Within LDA, monoclinic ordered Hg0.25Zn0.75Se in Cm is found to have a m_h* (harmonic average over directions) of 0.118 m_0.

tetragonal CaCdF4 in P4/mmm (biaxially strained by +0.8% in the (100) plane) was studied in LDA, where its m_h* (harmonic average over directions) equals 1.923 m_0, its elastic strain energy equals 0.824 meV per atom and its avg. in-plane stress (+ = tension) equals 1.271 GPa.

Within GGA-PBEsol, orthorhombic ordered Ge0.5Si0.5O2 in C222_1 is found to have a m_h* (harmonic average over directions) of 2.646 m_0.

Within r2SCAN+rVV10, orthorhombic PbSnSSe in Amm2 (-3% strain along the [100] axis, no transverse cell relaxation) (remark: doubtful) is found to have a m_h* (harmonic average over directions) of 0.153 m_0.

tetragonal CaSnCl4 in P4/nmm (at a pressure of 1 GPa) was studied in rev-vdW-DF2, where its m_h* (harmonic average over directions) equals 1.367 m_0.

rhombohedral cesium hexafluoroantimonate in R-3 was studied in PBE+D3(BJ) (remark: doubtful), where its m_h* (harmonic average over directions) equals 7.952 m_0.

Within GGA-PBEsol, monoclinic Sc5GaN6 in C2/m (remark: doubtful: the gap is so narrow that the bands may be inverted) is found to have a m_h* (harmonic average over directions) of 0.427 m_0.

Within GGA-PBEsol, SnZr2GeO8 in Pmm2 is found to have a m_h* (harmonic average over directions) of 1.257 m_0.

rhombohedral ordered MgSn0.5Ge0.5O3 in R3 (+2% uniaxial strain parallel to [11-20]) was studied in revPBE+D3 (remark: doubtful), where its m_h* (harmonic average over directions) equals 1.957 m_0.

monoclinic TaVO5 in P2/m (at a pressure of 5 GPa) was studied in BLYP, where its m_h* (harmonic average over directions) equals 1.859 m_0.

tetragonal ordered Cd0.2Zn0.8Se in I-4m2 (+1.5% [110]/[001] shear strain) was studied in GGA-PBEsol, where its m_h* (harmonic average over directions) equals 0.210 m_0.

Within LDA, SrLaInO4 in I4mm is found to have a m_h* (harmonic average over directions) of 0.710 m_0.

tetragonal SrPbHfTiO6 in I-4 (under biaxial strain of +2% in the (100) plane, other dimensions fixed) was studied in GGA-PBEsol (remark: doubtful), where its m_h* (harmonic average over directions) equals 1.060 m_0.

Zn4SnSiO8 in I-4 was studied in GGA-PBEsol (remark: doubtful), where its m_h* (harmonic average over directions) equals 3.190 m_0.

monoclinic ordered MoS0.25Se1.75 in Cm (+0.8% uniaxial strain parallel to [010]) was studied in GFN1-xTB (tight binding) (remark: doubtful: it relaxed to a cell whose proportions differ from the given one's by over 8%), where its m_h* (harmonic average over directions) equals 1.239 m_0, its elastic strain energy equals 0.478 meV per atom and its σ (uniaxial, tension positive) equals 0.939 GPa.

Within revPBE, trigonal Ga5AlP6 in P3m1 is found to have a m_h* (harmonic average over directions) of 0.243 m_0.

Within WC, BiTaO4 in I41/a is found to have a m_h* (harmonic average over directions) of 1.418 m_0.

Within GGA-PBEsol, Ag2TeO3 in C2/m (-2% uniaxial strain along [100]) (remark: doubtful) is found to have a m_h* (harmonic average over directions) of 1.089 m_0.

monoclinic TiGe2O6 in C2 (+3% strain along the [001] axis, no transverse cell relaxation) was studied in GGA-PBEsol (remark: doubtful), where its m_h* (harmonic average over directions) equals 4.375 m_0.

rhombohedral Cu3TeS3Cl in R3m (biaxially strained by +1% in the (11-20) plane) was studied in LDA, where its m_h* (harmonic average over directions) equals 0.893 m_0.

Within GLLB-SC, rhombohedral phosphorus triiodide in R-3 (at a pressure of 2 GPa) is found to have a m_h* (harmonic average over directions) of 1.515 m_0.

alpha-germanium telluride (biaxially strained by +0.75% in the (0001) plane) was studied in GGA-PBE (remark: doubtful), where its m_h* (harmonic average over directions) equals 0.143 m_0. Experimentally, GeTe (R3m) has a hole mass of 0.3 m_e (2e+20 carriers per cm³, density-of-states).

Within GGA-PBEsol, monoclinic YScTa2O8 in P2 (biaxially strained by -0.8% in the (001) plane) (remark: doubtful) is found to have a m_h* (harmonic average over directions) of 2.333 m_0.

Within GGA-PBEsol, trigonal Sc3C2Cl in P-3m1 (remark: doubtful) is found to have a m_h* (harmonic average over directions) of 0.359 m_0.

tetragonal scandium thiophosphate in I-4 was studied in TPSS, where its m_h* (harmonic average over directions) equals 1.528 m_0.

hexagonal ordered AlSe0.5S0.5 in P-6m2 (under biaxial strain of +4.5% in the (0001) plane, other dimensions fixed) was studied in PBEsol+D3(BJ), where its m_h* (harmonic average over directions) equals 0.442 m_0, its elastic strain energy equals 33.52 meV per atom and its avg. in-plane stress (+ = tension) equals 5.119 GPa.

Mo4S5Se3 in Pm (-1.6% biaxial strain in the (001) plane) was studied in GFN1-xTB (tight binding) (remark: doubtful), where its m_h* (harmonic average over directions) equals 2.236 m_0.

Within GGA-PBEsol, tetragonal YScGa4Al2N8 in I-4m2 is found to have a m_h* (harmonic average over directions) of 1.481 m_0.

Within revPBE, monoclinic GaAl5P6 in Cm is found to have a m_h* (harmonic average over directions) of 0.417 m_0.

Within revPBE, InAl2GaS6 in R3 (+3.6% biaxial strain in the (11-20) plane) is found to have a m_h* (harmonic average over directions) of 0.629 m_0.

monoclinic In3V3N8 in Pm was studied in GGA-PBE (remark: doubtful), where its m_h* (harmonic average over directions) equals 1.731 m_0.

monoclinic GeSi2N4 in P2_1/m was studied in GFN1-xTB (tight binding), where its m_h* (harmonic average over directions) equals 2.097 m_0.